{"compound": "TaMo2W4Al", "space_group": "P4/mmm", "method": "r2SCAN meta-GGA", "volume [Å^3/atom]": 16.0}
{"compound": "PbSiCl6", "space_group": "C2", "method": "HSE06@PBE", "computed direct band gap [eV]": 4.766}
{"compound": "MgZn2O3", "space_group": "P-3m1", "method": "DFT (PBE)", "lattice constant a [Å]": 3.050, "cell parameter along the c axis [Å]": 7.447, "theoretical density [g/cc]": 5.622, "avg. NN distance r_NN [Å]": 2.145, "shortest bond length from Mg to its first coordination sphere [Å]": 2.125, "longest center-to-vertex distance in the Mg coordination polyhedron [Å]": 2.125}
{"compound": "Ba2CaMoO6", "space_group": "I4/m", "method": "vdW-DF-C09", "computed direct band gap [eV]": 2.120}